With HSE06//r²SCAN+rVV10, we obtain for the reaction S(surface) + O2(g) → 2 O(surface) + 1/2 S2(g) on monolayer MoS2, after replacing 8.6 S per nm² by 2 O each (1.40 nm² cell) (remark: not checked against measurements; a rebuilt layer, which a real surface needn't reach) an average reaction energy from zero to this coverage of -1.21 eV.
Calculations on the reaction HCl(g) → HCl(surface, split or whole) on Si(100)-p(2×2) + 3.4 HCl/nm², adsorbed on the bare buckled-dimer surface (1.18 nm² surface cell) with HSE06//r²SCAN+rVV10 (remark: r2SCAN+rVV10 missed its lab check on metals) yield an average reaction energy from zero to this coverage of -2.82 eV and a mean reaction energy between 1.7 nm⁻² and this coverage of -2.85 eV.
Calculations on the reaction HF(g) → HF(surface, split or whole) on (111)-oriented bixbyite In2O3 fluorinated to 3.4 bridging F per nm² and then covered with 2.3 adsorbed HF per nm² (1.78 nm² surface cell) with RPBE//r²SCAN+rVV10 (remark: not checked against measurements; a rebuilt layer, which a real surface needn't reach) yield an average reaction energy from zero to this coverage of -0.59 eV and a mean reaction energy between 1.1 nm⁻² and this coverage of -0.63 eV.
With r²SCAN+rVV10, we obtain for the reaction Cl(g) → Cl(surface) on Cl adsorbed on clean Ir(111), coverage 1.3 nm⁻² (0.76 nm² surface cell) (remark: this method missed its lab check) an average reaction energy from zero to this coverage of -3.38 eV.
Calculations on the reaction 1/2 Cl2(g) → Cl(surface) on initially bare Al(100), after adsorbing 12.6 Cl per nm² (1.27 nm² cell) with RPBE//r²SCAN+rVV10 (remark: r2SCAN+rVV10 missed its lab check; a rebuilt layer, which a real surface needn't reach) yield an average reaction energy from zero to this coverage of -1.92 eV and a mean reaction energy between 9.4 nm⁻² and this coverage of -1.86 eV.
With rev-vdW-DF2//r²SCAN+rVV10, we obtain for the reaction H(g) → H(surface) on initially bare Ni(100), after adsorbing 8.3 H per nm² (0.96 nm² cell) (remark: r2SCAN+rVV10 missed its lab check; its electronic state is in doubt) an average reaction energy from zero to this coverage of -2.95 eV.
With RPBE//r²SCAN+rVV10, we obtain for the reaction OH(surface) + 1/2 F2(g) → F(surface) + 1/2 O2(g) + 1/2 H2(g) on hydroxylated monoclinic HfO2(001), with 7.6 bridging OH per nm², after replacing 7.6 OH per nm² by F (1.05 nm² cell) (remark: not checked against measurements) an average reaction energy from zero to this coverage of -0.82 eV.
Calculations on the reaction O(surface) + 2 HCl(g) → 2 Cl(surface) + H2O(g) on initially clean bixbyite Y2O3(111) with 6.2 O atoms per nm² each replaced by 2 Cl (1.94 nm² surface cell) with r²SCAN+rVV10 (remark: not checked against measurements; a rebuilt layer, which a real surface needn't reach) yield an average reaction energy from zero to this coverage of -2.26 eV and a mean reaction energy between 4.6 nm⁻² and this coverage of -0.76 eV.
Calculations on the reaction F(g) → F(surface) on F adsorbed on clean Mo(100), coverage 30.3 nm⁻² (0.79 nm² surface cell) with RPBE//r²SCAN+rVV10 (remark: r2SCAN+rVV10 missed its lab check; a rebuilt layer, which a real surface needn't reach; its electronic state is in doubt; r2SCAN+rVV10's magnetism here may be an artefact) yield an average reaction energy from zero to this coverage of -4.18 eV.
Calculations on the reaction F(g) → F(surface) on F adsorbed on clean Cu(110), coverage 22.3 nm⁻² (0.72 nm² surface cell) with RPBE//r²SCAN+rVV10 (remark: r2SCAN+rVV10 missed its lab check; a rebuilt layer, which a real surface needn't reach) yield an average reaction energy from zero to this coverage of -3.19 eV.
Calculations on the reaction HCl(g) → Cl(surface) + 1/2 H2(g) on Cl adsorbed on clean cubic TaN(100), coverage 1.3 nm⁻² (0.77 nm² surface cell) with rev-vdW-DF2//r²SCAN+rVV10 (remark: not checked against measurements; the starting surface has a lower form) yield an average reaction energy from zero to this coverage of -1.96 eV.
Calculations on the reaction 2 N(surface) + 3 H2O(g) → 3 O(surface) + 2 NH3(g) on rearranged form of bare β-Si3N4(0001), after replacing 2 N by 3 O at 1.3 places per nm² (1.50 nm² cell) with RPBE//r²SCAN+rVV10 (remark: not checked against measurements; a rebuilt layer, which a real surface needn't reach; its edge-sharing tetrahedra may be unusually reactive) yield an average reaction energy from zero to this coverage of -4.41 eV and a mean reaction energy between 0.7 nm⁻² and this coverage of -4.71 eV.